DFT results

Task: estimate the r2SCAN+rVV10 result for CuCd2InS4 (I-42m).
Answer: formation enthalpy -0.7 eV atom⁻¹

Q: What does PBE0 give for AlAsO₃ (#62)?
A: The formation enthalpy is -1.9 eV atom⁻¹.

Task: estimate the DFT-r2SCAN result for Zr₆Ru₇Ga₁₆ (#225).
Answer: formation enthalpy -0.5 eV atom⁻¹

Task: estimate the DFT-r2SCAN result for Mo2B3 (P63/mmc).
Answer: formation enthalpy -0.2 eV atom⁻¹

Q: What does DFT-HSE06 give for Ba₂Ta₂O₇ (#63)?
A: The formation enthalpy is -3.1 eV atom⁻¹.

Task: estimate the HSE06+D3 result for β-TaON (#14).
Answer: formation enthalpy -2.1 eV atom⁻¹

Task: estimate the DFT-PBEsol result for Sr₂SnBi₂ (#71).
Answer: formation enthalpy -0.7 eV atom⁻¹

Task: estimate the DFT-r2SCAN result for LiSrGa4 (P6/mmm).
Answer: formation enthalpy -0.4 eV atom⁻¹

Q: What does DFT-r2SCAN give for Ni2AlP (P21/c)?
A: The formation enthalpy is -0.6 eV atom⁻¹.

Task: estimate the DFT-r2SCAN result for Zr₃Al₃N (#227).
Answer: formation enthalpy -0.9 eV atom⁻¹

Q: What does DFT-r2SCAN give for CaZn2F6 (C2/m)?
A: The formation enthalpy is -3.1 eV atom⁻¹.

Experimentally, Na2MoO4 (Fd-3m) has a formation enthalpy of -1466 kJ/mol (298 K).
Task: estimate the DFT-r2SCAN result for Na₂MoO₄ (#227).
Answer: formation enthalpy -2.2 eV atom⁻¹